According to transition-state theory on rev-vdW-DF2//r2SCAN+rVV10, the reaction CHO2* + H2 → HCOOH + H* at a full inhibitor layer of HCOOH (bound by HCOOH → CHO2* + ½ H2; 5.6 per nm²) on bare TiN(100) surface (supercell area 1.78 nm², p_gas = 10 Pa) (remark: r2SCAN+rVV10 missed its lab check on layers' densities and losses) has a Arrhenius activation energy of desorption of the gaseous product (250 °C) of 0.94 eV and a log10 of the rate constant of desorption of the gaseous product in s⁻¹ (250 °C) of 8.0.
At the rev-vdW-DF2//r2SCAN+rVV10 level, the reaction [C6H6N]* + InMe3 → Me* + [C6H6N]InMe2 (InMe3 = trimethylindium) at a full inhibitor layer of aniline (bound by aniline + OH* → C6H6N* + H2O; 4.2 per nm²), less one molecule per cell, on amorphous HfO2 surface with an OH density of 6.7 nm⁻² (supercell area of 1.19 nm²) (remark: not checked against measurements; one patch of a glass that a learned potential made) shows a reaction energy (from the separated reactants to the separated products) of 1.03 eV.
At the r2SCAN+rVV10 level, H2 adsorbed on hydroxylated monoclinic ZrO2(-111), with 4.5 bridging OH per nm², carrying the product of O-H* + Mo(NMe2)4 → O-Mo(NMe2)3* + HNMe2 (1.33 nm² cell) (remark: a bond of the adsorbed molecule is much longer than in the gas; includes a rearrangement of the surface; the precursor's own reaction is doubtful) shows a change in the cell's dipole moment on adsorption (positive if its positive end points outward) of 0.12 e Å, a zero-point correction to the adsorption energy of 0.17 eV and a harmonic entropy of adsorption (250 °C, 1 bar) of -132 J/(mol K).
According to optB88-vdW//r2SCAN+rVV10, the reaction Hf(NMe2)4 → C8H23HfN4* + H* (by C-H scission; Hf(NMe2)4 = tetrakis(dimethylamido)hafnium) at a full inhibitor layer of octylphosphonic acid (bound by OctPO3H2 → PC8H18O3* + ½ H2; 5.4 per nm²), less one molecule per cell, on clean Cu(111) (supercell area of 1.48 nm²) (remark: not checked against measurements; from a constrained structure, not a true saddle; the inhibitors move aside, over an unknown barrier; the reference layer relaxed to a lower form) has a transition-state energy (relative to the separated reactants) of 4.21 eV and an activation barrier (from the adsorbed state) of 4.92 eV.
According to rev-vdW-DF2//r2SCAN+rVV10, bis(ethylcyclopentadienyl)ruthenium adsorbed on a full inhibitor layer of (3-aminopropyl)triethoxysilane (bound by APTES → SiC9H22NO3* + ½ H2; 1.3 per nm²) on bare Ru(0001) (1.57 nm² cell) (remark: not checked against measurements) has a molecular adsorption energy (negative if bound) of -0.82 eV.
At the rev-vdW-DF2//r2SCAN+rVV10 level, the reaction MoOCl4 → MoOCl3* + Cl* at a full inhibitor layer of butanethiol (bound by BuSH → C4H9S* + ½ H2; 6.1 per nm²), less one molecule per cell, on clean W(110) (supercell area of 1.48 nm²) (remark: not checked against measurements; other bonds change too; the inhibitors move aside, over an unknown barrier; the reference layer relaxed to a lower form) shows a reaction energy (from the separated reactants to the adsorbed products) of -3.90 eV.
According to transition-state theory on r2SCAN+rVV10, the reaction RuCp2 → Ru(C5H5)* + C5H5* (opening one of the surface's Si-N bonds; RuCp2 = bis(cyclopentadienyl)ruthenium) on amorphous Si3N4 with 4.3 F and 4.3 NH per nm² (1.16 nm² cell, gas at 10 Pa) (remark: this method missed its lab check on sticking probabilities; a higher saddle may lie on the way; crowded by its periodic images; its edge-sharing tetrahedra may be unusually reactive; one patch of a glass that a learned potential made; the saddle covers only part of the step; the slab has a lower form; with estimated vibrations) has a log10 of the prefactor of the reaction from the adsorbed state in s⁻¹ (250 °C) of 12.9 and a log10 of the rate constant of the reaction from the adsorbed state in s⁻¹ (250 °C) of -14.9.
According to transition-state theory on rev-vdW-DF2//r2SCAN+rVV10, MoOCl4 adsorbed on Si(110) slab with one H adsorbed on each Si atom of the top layer (supercell area of 1.25 nm²) (remark: not checked against measurements; an electron probably moves on adsorption) has a Arrhenius activation energy of molecular desorption (250 °C) of 0.50 eV, a log10 of the rate constant of molecular desorption in s⁻¹ (150 °C) of 10.4, a log10 of the rate constant of molecular desorption in s⁻¹ (250 °C) of 11.5, a log10 of the rate constant of molecular desorption in s⁻¹ (350 °C) of 12.3 and a log10 of the rate constant of molecular desorption in s⁻¹ (450 °C) of 12.8.
According to transition-state theory on optB88-vdW//r2SCAN+rVV10, MoO2Cl2 adsorbed on a full inhibitor layer of CF3C2H4SH (bound by CF3C2H4SH → C3H4SF3* + ½ H2; 5.9 per nm²), less one molecule per cell, on clean Mo(110) (supercell area of 1.54 nm²) (remark: not checked against measurements; it binds more strongly between the inhibitors; the reference layer relaxed to a lower form; with estimated vibrations) has a log10 of the rate constant of molecular desorption in s⁻¹ (250 °C) of 12.8.
At the transition-state theory on r2SCAN+rVV10 level, the reaction Si-H* + MoF6 → Si-MoF5* + HF on Si0.5Ge0.5(100)(2×1) at 1 ML H coverage (one H on each dimer atom) (supercell area 1.22 nm², p_gas = 10 Pa) (remark: this method missed its lab check on sticking probabilities; a higher saddle may lie on the way; a structure isn't fully relaxed; an electron probably moves on adsorption; one random arrangement of the alloy; with estimated vibrations) shows a log10 of the net rate per site in s⁻¹, ignoring competing reactions (150 °C) of -5.1, a log10 of the net rate per site in s⁻¹, ignoring competing reactions (250 °C) of -3.9, a log10 of the net rate per site in s⁻¹, ignoring competing reactions (350 °C) of -3.0 and a log10 of the net rate per site in s⁻¹, ignoring competing reactions (450 °C) of -2.3.
According to transition-state theory on r2SCAN+rVV10, the reaction O-H* + SiH2I2 → O-SiH2I* + HI at a full inhibitor layer of (dimethylamino)trimethylsilane (bound by SiMe3(NMe2) + H* → SiC3H9* + C2H7N; 2.8 per nm²) on amorphous SiO2 with 4.1 OH per nm² (1.45 nm² cell, gas at 10 Pa) (remark: not checked against measurements; one patch of a glass that a learned potential made; the slab has a lower form; with estimated vibrations) has a log10 of the net rate per site in s⁻¹, ignoring competing reactions (250 °C) of -12.6, a log10 of the net rate per site in s⁻¹, ignoring competing reactions (400 °C) of -10.0 and a log10 of the net rate per site in s⁻¹, ignoring competing reactions (550 °C) of -8.3.
At the r2SCAN+rVV10 level, (dimethylamino)trimethylsilane adsorbed on bare Rh(111) (0.99 nm² cell) (remark: r2SCAN+rVV10's magnetism here may be an artefact) shows a change in the cell's dipole moment on adsorption (positive if its positive end points outward) of 0.83 e Å, a change in work function on adsorption of -1.53 eV, a zero-point correction to the adsorption energy of -0.01 eV and a harmonic entropy of adsorption (250 °C, 1 bar) of -206 J/(mol K).